Computed values

compound & space group & system & theory & remark & result \\
\hline
PtCo7Si3Ge & Pm & - & PBEsol & - & DOS within ~0.4 eV of EF 0.922 states/eV per atom; degree of spin polarisation around EF -12.53 %; maximum atom-resolved spin moment 0.485 μB \\
rhombohedral Rh₃Ca₂As & R3̄m, no. 166 & neutral H interstitial defect, 24-atom cell & revTPSS & - & DOS within ~0.4 eV of EF 0.520 states/eV per atom \\
hexagonal Mo₂WZrS₈ & P6̄m2, no. 187 & - & r2SCAN+D3(BJ) & doubtful: the cell's symmetry or starting geometry may have kept it from a lower structure & DOS within ~0.4 eV of EF 0.138 states/eV per atom \\
Ir3Si & I4/mcm & - & PBEsol & - & DOS within ~0.4 eV of EF 0.583 states/eV per atom \\
cubic Cu₃MoTe₄ & P4̄3m, no. 215 & substitutional P on the Te site, 1 in 16 & r2SCAN+SOC & - & DOS within ~0.4 eV of EF 0.627 states/eV per atom \\
Ba6Pt2Au & P-31m & neutral Ba vacancy, 27-atom cell & HSE06 & doubtful & DOS within ~0.4 eV of EF 0.531 states/eV per atom \\
orthorhombic MoWTi₂S₈ & Pmm2, no. 25 & neutral S vacancy (next to 2 Mo and 1 Ti), 24-atom cell & GFN1-xTB (tight binding) & doubtful: it relaxed to a cell whose proportions differ from the given one's by over 8% & DOS within ~0.4 eV of EF 0.759 states/eV per atom \\
hexagonal SnAl₅Sr₃Ba₂ & P6̄m2, no. 187 & substitutional Ga on the Al site (3-fold site), 1 in 20 & r2SCAN+SOC & doubtful & DOS within ~0.4 eV of EF 0.322 states/eV per atom \\